Within EAM (force field), Pd3AgCu2 in P-3m1 is found to have a volume of 14.3 A^3/atom. VIr3 in Pm-3m was studied in TM, where its E_f equals -0.49 eV atom⁻¹. SrBi2S6 in P-31m (uniaxial [1-100] strain of -1%) was studied in PBEsol, where its average DOS within approximately ±0.2 eV of the Fermi level equals 0.447 states/eV per atom, its total energy per atom referenced to zero strain equals 0.170 meV atom⁻¹ and its σ (uniaxial, tension positive) equals -0.181 GPa. Cd4SnSiO8 in F-43m was studied in PBEsol, where its K_0 equals 149 GPa. Within vdW-DF3-opt2, InAl4N5 in R-3m (remark: doubtful: it includes the strain energy of another functional's geometry) is found to have an E_f of -1.02 eV atom⁻¹. Ga4Ge4TeS3 in Pm was studied in rVV10, where its average distance from Te to its 3 nearest neighbors equals 2.684 Å and its average distance from S to its 3 nearest neighbors equals 2.445 Å. ordered Ge0.625Si0.375 in Cm was studied in r2SCAN, where its average distance from Ge to its 4 nearest neighbors equals 2.420 Å. Within PBEsol, Cu2GaAlS4 in I-42m (remark: without LO-TO splitting) is found to have a highest phonon wavenumber at q = 0 (without LO–TO splitting) of 442 1/cm. Within PET-OMAD-S (machine-learned potential), RbBC in P63/mmc is found to have a K_0 of 126 GPa. Within PBEsol, Mo7Rh in P4/mmm (remark: without LO-TO splitting) is found to have a highest phonon wavenumber at q = 0 (without LO–TO splitting) of 267 1/cm. In4BSb5 in Imm2 was studied in SCAN+rVV10, where its average DOS within approximately ±0.2 eV of the Fermi level equals 0.048 states/eV per atom. Mo3SSe3Te2 in P3m1 (using the Zr3SSe3Te2 cell parameters) was studied in r2SCAN+rVV10, where its average DOS within approximately ±0.2 eV of the Fermi level equals 0.558 states/eV per atom, its spin polarisation in the vicinity of the Fermi level equals 93.71 % and its maximum local spin moment equals 1.928 Bohr magnetons.